We ran hybrid DFT (HSE06) on a pair made of the H interstitial and N at the O position in cuprite (Cu2O) (remark: the host may rearrange around H_i(-1)) and found that its binding energy (positive if they attract) (Fermi level at the conduction band's bottom) is 0.08 eV.
When a pair made of Ta at the Mo position and P at the S position in 2H-MoS2 is calculated with DFT (r2SCAN), the binding energy (positive if they attract) (P_S(-1) + Ta_Mo(-1) → P_S–Ta_Mo(-2)) is -0.72 eV.
We ran PBE0 on Al on Hf's site next to Ta on Hf's site in HfO2 (Pca21) (remark: the host may rearrange around Al_Hf(+1)) and found that its binding energy (positive if they attract) (Al_Hf(+1) + Ta_Hf(+1) → Al_Hf–Ta_Hf(+2)) is 0.15 eV.
When a pair made of N at the O position and Cl at the O position in α-Al2O3 (R-3c) is calculated with PBE0 (remark: Cl_O–N_O(+4) may not be converged; the host may rearrange around Cl_O–N_O(+4)), the binding energy (positive if they attract) (Cl_O(+1) + N_O(+3) → Cl_O–N_O(+4)) is -0.47 eV.
We ran hybrid DFT (HSE06) on a pair made of S at the N position and Mg at the B position in c-BN and found that its binding energy (positive if they attract) (Fermi level at the valence band's top) is -0.29 eV, its binding energy (positive if they attract) (Fermi level at mid-gap) is 0.11 eV, its binding energy (positive if they attract) (Fermi level at the conduction band's bottom) is 0.11 eV and its binding energy (positive if they attract) (between neutral defects) is 5.28 eV.
When a pair made of Ti at the Zr position and Mg at the Zr position in baddeleyite (ZrO2) is calculated with hybrid DFT (HSE06), the binding energy (positive if they attract) (Fermi level at mid-gap) is 0.23 eV, the binding energy (positive if they attract) (Fermi level at the conduction band's bottom) is -0.42 eV and the binding energy (positive if they attract) (between neutral defects) is 0.22 eV.
We ran hybrid DFT (HSE06) on a pair made of the H interstitial and Sn at the Ga position in zinc blende GaAs (F-43m) and found that its binding energy (positive if they attract) (Sn_Ga(+1) + H_i(+1) → Sn_Ga–H_i(+2)) is -0.36 eV and its binding energy (positive if they attract) (Sn_Ga(+1) + H_i(-1) → Sn_Ga–H_i(0)) is 0.58 eV.
When N on O's site next to Y on Ge's site in α-quartz GeO2 (P3121) is calculated with hybrid DFT (HSE06) (remark: N_O–Y_Ge can rearrange into a lower defect; the host may rearrange around N_O–Y_Ge(+1); Y_Ge can rearrange into a lower defect), the binding energy (positive if they attract) (N_O(+1) + Y_Ge(0) → N_O–Y_Ge(+1)) is 2.82 eV.